Calculated properties

crystal  case  functional  remark  result
P21/c HfO2 with 6.25% of the cations replaced by La, charge-balanced by O vacancies at 1.56% site concentration  clamped to the polar phase's (001) plane at 0% biaxial strain, in its own lowest orientation, one quasi-random Hf30La2O63 cell  LDA  not checked against measurements  mean static dielectric constant at fixed strain 18.1; out-of-plane static permittivity at fixed strain, long axis along the film normal and twofold axis in plane 15.3; ε_∞ (mean) 5.00; smallest principal component of the clamped static dielectric tensor 15.1; ε_2^S (static, ε_1^S ≤ ε_2^S ≤ ε_3^S, principal values) 19.2; ε_max^S (static, largest principal value) 20.0
C on O's site with added H near the interface of amorphous HfO2 on amorphous InGaZn4O7  6.2 Å into the amorphous InGaZn4O7 from interface 1  HSE06  one site in one model  net spin moment, q = +4 1 μB; largest Hirshfeld-projected spin on any one atom, an C atom, charge state +4 0.42 μB